First-principles data

With r2SCAN+rVV10, we obtain for KIn2PaCl8 in P2/m, no. 10 a quadrupole coupling size (In) of 214 MHz, a highest NQR line (In) of 34.1 MHz, a field gradient Vzz (Pa) of 24.7 ×10²¹ V/m² and a field gradient's asymmetry (Pa) of 0.76. Calculations on ordered Sr0.5Ca0.5F2 in P4/mmm, no. 123 with DFT (r2SCAN) yield a mean Bader charge (Sr) of 1.71 e, a mean Bader charge (Ca) of 1.71 e and a mean Bader charge (F) of -0.85 e. Calculations on ScGa in Cmcm with DFT (r2SCAN) yield an interband ε2 (3 eV) of 9.9 and an interband ε2 (5 eV) of 10. With DFT (r2SCAN), we obtain for Pd2InSn in Pmmn, no. 59 a mean Bader charge (Pd) of -0.65 e, a mean Bader charge (In) of 0.62 e and a mean Bader charge (Sn) of 0.67 e.